First-principles data

r2SCAN meta-GGA gives a freestanding NW (wire axis ∥ [110], D = 1.48 nm) of CuAl<sub>2</sub> (I4/mcm, No. 140) (102 atoms per unit cell, composition Al<sub>68</sub>Cu<sub>34</sub>, T = 300 K, transport along the wire axis, projected onto atomic spheres) (remark: the k-mesh may miscount a channel) a G<sub>undercoordinated</sub>/G<sub>total</sub> (ballistic) of 55.0 %.